r2SCAN+rVV10 gives one Ga atom on free-standing monolayer 1T-HfSe2 with two Se vacancies, one in each face and as close as they can be (where it lands) (remark: the spin state depends on the k-mesh) a Hirshfeld moment on Ga of 0.02 μB and a total magnetization of 3 μB.